rhombohedral VFeF₆ (R3̄) was studied in r2SCAN+rVV10, where its ΔH_f equals -2.98 eV atom⁻¹.

orthorhombic Ti₃MoN₂ (Imm2) was studied in mBEEF (remark: doubtful: it includes the strain energy of another functional's geometry), where its ΔH_f equals -1.09 eV atom⁻¹.

Cu5In (P-62m) was studied in vdW-DF3-opt1, where its ΔH_f equals 0.03 eV atom⁻¹.

cubic NaSrHgBi (F4̄3m) was studied in rev-vdW-DF2, where its ΔH_f equals -0.64 eV atom⁻¹.

Within r²SCAN, tetragonal Ti₂VBi (P4/mmm) is found to have a ΔH_f of -0.07 eV atom⁻¹.

tetragonal SrIr₂As₂ (I4/mmm) was studied in AM05, where its ΔH_f equals -0.59 eV atom⁻¹.

Within PBEsol, trigonal IrRuCu₂Al₄ (P3m1) is found to have a ΔH_f of -0.38 eV atom⁻¹.

cubic cobalt mononitride (F4̄3m) was studied in HSE06, where its ΔH_f equals 0.64 eV atom⁻¹.

Within r²SCAN, monoclinic Ag₃SiF₇ (Cm) (remark: doubtful: it includes the strain energy of another functional's geometry) is found to have a ΔH_f of -2.19 eV atom⁻¹.

trigonal Zr₂RuVN₄ (P3m1) was studied in vdW-DF (remark: doubtful: it includes the strain energy of another functional's geometry), where its ΔH_f equals -0.92 eV atom⁻¹.

Within PBEsol, Ti2MoVN4 (P3m1) is found to have a ΔH_f of -1.27 eV atom⁻¹.

rhombohedral LuRhH₆ (R3̄m) was studied in SG4, where its ΔH_f equals -0.36 eV atom⁻¹.

hexagonal Hg₂Al (P6₃mc) was studied in MACE-MPA-0 (machine-learned potential), where its ΔH_f equals 0.14 eV atom⁻¹.

Within TM, orthorhombic MoNbPd₄ (Pmmm) (remark: doubtful: it includes the strain energy of another functional's geometry) is found to have a ΔH_f of -0.27 eV atom⁻¹.

Within HSE06, cubic Ag₇Cu (Fm3̄m) (remark: doubtful: it includes the strain energy of another functional's geometry) is found to have a ΔH_f of 0.04 eV atom⁻¹.

Within PBEsol, rhombohedral La₂VNiO₆ (R3̄) (remark: not the ground state) is found to have a ΔH_f of -2.69 eV atom⁻¹.

tetragonal PdRhIn₂ (P4/mmm) was studied in LDA, where its ΔH_f equals -0.48 eV atom⁻¹.

tetragonal Ta₂Co (I4/mcm) was studied in PET-OMat-S (machine-learned potential), where its ΔH_f equals -0.24 eV atom⁻¹.

tetragonal Ti₄Cr (I4/m) was studied in AM05 (remark: doubtful: it includes the strain energy of another functional's geometry), where its ΔH_f equals 0.03 eV atom⁻¹.

trigonal NbReS₃Se (P3m1) was studied in r2SCAN+D3(BJ), where its ΔH_f equals -0.82 eV atom⁻¹.

Mg2HgSeTe2 (Cm) was studied in PBEsol, where its ΔH_f equals -0.68 eV atom⁻¹.

Within r2SCAN+D3(BJ), monoclinic HfMoS₄ (Pm) is found to have a ΔH_f of -1.23 eV atom⁻¹.

Within PBEsol, trigonal In₂Al₂AsN₃ (P3m1) is found to have a ΔH_f of -0.44 eV atom⁻¹.

trigonal BeCd₂Se₃ (P3m1) was studied in AM05 (remark: doubtful: it includes the strain energy of another functional's geometry), where its ΔH_f equals -0.54 eV atom⁻¹.

Within PBEsol, SrZn2CdGa (I4mm) is found to have a ΔH_f of -0.27 eV atom⁻¹.

Within PET-MAD-S 1.6 (machine-learned potential), TiNbAl4 (F-43m) is found to have a ΔH_f of -0.39 eV atom⁻¹.

Within LAK, K2ThI5Br (Cm) (remark: doubtful: it includes the strain energy of another functional's geometry) is found to have a ΔH_f of -1.81 eV atom⁻¹.

hexagonal Ti₃Ir₂Ge₃ (P6̄2m) was studied in optB88-vdW (remark: doubtful: it includes the strain energy of another functional's geometry), where its ΔH_f equals -0.55 eV atom⁻¹.

Within PET-OMat-S (machine-learned potential), MnSnN2 (I-42d) (remark: not the ground state) is found to have a ΔH_f of 0.06 eV atom⁻¹.

Within HSE06, monoclinic Rb₂TeBr₄I₂ (C2/m) (remark: doubtful: it includes the strain energy of another functional's geometry) is found to have a ΔH_f of -1.08 eV atom⁻¹.

tetragonal magnesium tin nitride (I4₁/amd) was studied in LAK (remark: doubtful: it includes the strain energy of another functional's geometry), where its ΔH_f equals -0.37 eV atom⁻¹.

tetragonal W₂Au₃Zn (P4/mmm) was studied in MS2, where its ΔH_f equals 0.22 eV atom⁻¹.